CaV₄O₈ (space group Cm)
functional: r2SCAN
calculated band gap: 0.0 eV

Zn0.933Ca0.067Se (space group F-43m), random alloy
functional: HSE06
calculated band gap: 2.5 eV

Cu2HgSnTe4 (space group I-42m)
functional: r²SCAN+rVV10
calculated band gap: 0.0 eV

InN₀.₀₆₇P₀.₉₃₃ (space group P6₃mc), substitutionally disordered alloy
functional: HSE06
calculated band gap: 1.0 eV